DFT results

Task: estimate the LC-ωPBE-D3(BJ)/SMD//B3LYP-D4 result for the breaking of the Si-O bond in a cluster model of SiO2, Si(OH)3-OSiF3, on reaction with OH⁻ in the aqueous phase (3 further explicit waters, etchant at 1 mol/L, associative path) (remark: this method missed its lab check).
Answer: maximum Gibbs energy rise from the reactants or any minimum to a later transition state at 25 °C 54.3 kJ/mol and per-bond log10 TST rate (rate in s⁻¹) for 1 M etchant at T = 25 °C 3.3

Task: estimate the PBEsol result for the bcc-Mo Σ5 (001) twist grain boundary containing H (1.01 solute atoms per nm²) (remark: the same calculation in r2SCAN missed its lab check).
Answer: solute segregation energy from its most stable site in bulk Mo to the most favourable segregation site (negative for exothermic segregation) -0.97 eV

Task: estimate the scalar-relativistic Hartree-Fock result for the isolated neutral Ar–Ru diatomic system (lowest electronic state found, relative to the separate atoms) (remark: not checked against measurements).
Answer: interatomic potential energy U(r) at r = 2 Å 3.424 eV, interatomic potential energy U(r) at r = 2.2 Å 1.804 eV, interatomic potential energy U(r) at r = 2.4 Å 1.016 eV, interatomic potential energy U(r) at r = 2.6 Å 0.613 eV, interatomic potential energy U(r) at r = 2.8 Å 0.390 eV and interatomic potential energy U(r) at r = 3 Å 0.255 eV

Q: What does HSE06 ΔSCF on r2SCAN+rVV10 geometries give for a surface Si atom (bonded to 3 O, and to C of the adsorbate; 2.2 Å below the adsorbate-free surface's top heavy atom) beside reacted hexafluorobutadiene (turned into C5H3F6 (with CH3 from the slab, on Si)) on α-cristobalite SiO2(101) surface with 4.9 Si-CH3 groups per nm² (coverage 0.61 per nm²) (remark: its lab check passed, but had no case like this; other products may be lower)?
A: The Si 2p3/2 XPS peak position on a binding-energy scale zeroed at the adsorbate-free surface's vacuum level and calibrated with one measured line is 107.47 eV and the XPS chemical shift of Si 2p3/2 from the substrate component is 0.01 eV.

Task: estimate the CCSD(T)//PBE0-D3(BJ) result for the gas-phase reaction Al(C2H5)2(dmap) → Al(CH3N(CH3)CHCH(CH3)O)(C2H5) + C2H6 (dmap: 1-dimethylamino-2-propoxide) (remark: not checked against measurements).
Answer: ΔrH(298 K) 157.8 kJ/mol

Q: What does PBEsol give for zinc blende GaN with Zn on 2.08% of the cation sites and O on 2.08% of the anion sites (stress-free, one quasi-random Ga47ZnN47O cell) (remark: not checked against measurements)?
A: The cell length a is 4.500 Å.

Q: What does RPBE//r2SCAN+rVV10 give for the reaction Zn(HCOO)* + F* + HCOOH(g) → Zn(HCOO)2* + HF(g) at a top Zn atom (originally bonded to 5 F) on (110) surface of ZnF2 (1.65 nm² cell) (remark: not checked against measurements; a state may be metastable)?
A: The energy change on ligand uptake is 0.55 eV.

Task: estimate the ωB97M-V//ωB97X-D3(BJ) result for the MoCl3 + Br⁻ channel of DEA to gaseous MoCl3Br (remark: not checked against measurements).
Answer: thermodynamic energy threshold E_thr at 0 K -0.62 eV